Crystal	Symmetry	observed	Theory	Remark	Energy of formation [eV/atom]
In6NiCuPd8	I4/mmm, #139	-	r²SCAN	-	-0.44
Ni9MoAs2	P4/mmm, #123	-	GGA-PBEsol	-	-0.14
HMnOCl	Cmc2_1, #36	-	GGA-PBEsol	-	-1.16
KRhGeS4	Imma	-	r²SCAN	-	-0.54
Y2S2Se	C2/m, #12	-	MACE-MPA-0+D3(BJ) (machine-learned potential)	-	-2.10
Ag3Cu	Pm-3m, #221	-	PET-OMat-S (machine-learned potential)	-	0.07
CuK4Cl5	R3m, #160	-	GGA-PBEsol	-	-1.50
Sr2SiO4	I4/mmm, #139	Sr2SiO4 (phase not stated): formation enthalpy -2302.9 kJ/mol (298 K)	TM	-	-2.98
Ru2W2NbTa3	Pmm2, #25	-	r²SCAN+rVV10	-	-0.30
Al2Ag3Y	Cmmm, #65	-	GGA-PBEsol	-	-0.35
Pb3Ir4FeLa2	P-4m2, #115	-	PET-OMat-S (machine-learned potential)	-	-0.11
BeZn6Se7	R3m	-	PET-OMat-S (machine-learned potential)	-	-0.70
Sn2GeSe3	C2/c, #15	-	GGA-PBEsol	-	-0.37
Al6AgCo	P-6m2, #187	-	MACE-MPA-0 (machine-learned potential)	-	-0.05
Al6Zr	Fm-3m, #225	-	MS2	doubtful: it includes the strain energy of another functional's geometry	-0.19
BaTl2Se2O8	R-3m	-	optB88-vdW	doubtful: it includes the strain energy of another functional's geometry	-1.38
Ni2AgIn2	P3m1	-	r²SCAN	doubtful: it includes the strain energy of another functional's geometry	-0.07
NaBrF6	R-3m, #166	-	SevenNet-l3i5 (machine-learned potential)	-	-1.44
Ga2B5As2Sb5	R3m, #160	-	GGA-PBEsol	-	0.35
AlNb3N	Cmcm, #63	-	r²SCAN+SOC	-	-0.76
Co4IrNiAl6	P4mm	-	SevenNet-l3i5 (machine-learned potential)	-	-0.70
MnSnO4	P2_1/c, #14	-	r²SCAN	-	-1.92
Nb3W	Immm	-	PET-OMat-S (machine-learned potential)	-	-0.01
SrHfF6	R-3	-	PET-MAD-S 1.6 (machine-learned potential)	-	-4.15
Ga4B2N4AsP	Cm	-	GGA-PBEsol	-	-0.40
Ru2AgCu3	Amm2	-	GGA-PBEsol	-	0.46
Cu5Cr	Cmmm, #65	-	LDA	-	0.22
Co3V	I4/mmm, #139	-	GGA-PBEsol	-	-0.15
Ir3RuO8	Immm, #71	-	SevenNet-l3i5 (machine-learned potential)	-	-0.85
In2La2ZnMg	Cmcm, #63	-	SCAN+rVV10	doubtful: it includes the strain energy of another functional's geometry	-0.47
Sr2MgCd3	Cm	-	PET-OMat-S (machine-learned potential)	-	-0.29
Fe6Al2PN	C2/m	-	GGA-PBEsol	-	-0.20